Simulation summary

HSEsol+SOC predicts that a (101) slab of magnesium tantalum nitride (MgTaN$_{2}$) (space group I4$_{1}$/amd) (d$_{slab}$ = 11.5 Å) (remark: doubtful: it includes the strain energy of another functional's geometry) has an E$_{surf}$ of 2.69 J m-2.